Computed values

An inhibitor layer of benzenethiol (bound by PhSH + OH* → C6H5S* + H2O) on amorphous Al2O3 with 7.2×10¹⁴ OH/cm² (in-plane cell area 1.11 nm²) was studied in HSE06-D3(BJ)//r²SCAN+rVV10 (remark: r2SCAN+rVV10 missed its lab check on layers' densities and losses; one patch of a glass that a learned potential made; the full layer is unfavourable at 200 °C and 100 Pa; the slab has a lower form), where its θ_sat, until sites run out or further molecules gain over 0.6 eV less than the first equals 3.6 molecules per nm². Within ωB97M-V//r²SCAN+rVV10, an inhibitor layer of ethanol (bound by EtOH + OH* → C2H5O* + H2O) on amorphous SiO2 with 4.1×10¹⁴ OH/cm² (in-plane cell area 1.45 nm²) (remark: r2SCAN+rVV10 missed its lab check on layers' densities and losses; one patch of a glass that a learned potential made; the slab has a lower form; this layer may not form) is found to have a θ_sat, until sites run out or further molecules gain over 0.5 eV less than the first of 3.4 molecules per nm². Within rev-vdW-DF2//r²SCAN+rVV10, an inhibitor layer of 1,2,4-triazole (bound by triazole + NH2* → C2H2N3* + NH3) on a-Si3N4 surface bearing 4.3 NH2 groups and 4.3 NH groups per nm² (in-plane cell area 1.16 nm²) (remark: r2SCAN+rVV10 missed its lab check on layers' densities and losses; one patch of a glass that a learned potential made; the slab has a lower form; this layer may not form) is found to have a θ_sat, until sites run out or further molecules gain over 0.6 eV less than the first of 3.4 molecules per nm². An inhibitor layer of trichloro(propyl)silane (bound by Si(nPr)Cl3 → SiC3H7* + 3 Cl*) on clean Mo(110) (in-plane cell area 1.54 nm²) was studied in rev-vdW-DF2//r²SCAN+rVV10 (remark: r2SCAN+rVV10 missed its lab check on layers' densities and losses; the first product reacted further), where its θ_sat, until sites run out or further molecules gain over 2.1 eV less than the first equals 2.0 molecules per nm². An inhibitor layer of aniline (bound by aniline → C6H6N* + ½ H2) on clean Cu(111) (in-plane cell area 1.48 nm²) was studied in r²SCAN+rVV10 (remark: this method missed its lab check on layers' densities and losses; the full layer is unfavourable at 200 °C and 100 Pa), where its θ_sat, until sites run out or further molecules gain over 0.5 eV less than the first equals 5.4 molecules per nm². Within r²SCAN+rVV10, an inhibitor layer of (dimethylamino)trimethylsilane (bound by SiMe3(NMe2) + H* → SiC3H9* + C2H7N) on amorphous HfO2 with 6.7×10¹⁴ OH/cm² (in-plane cell area 1.19 nm²) (remark: this method missed its lab check on layers' densities and losses; one patch of a glass that a learned potential made; sensitive to the site) is found to have a θ_sat, until sites run out or further molecules gain over 0.5 eV less than the first of 2.5 molecules per nm².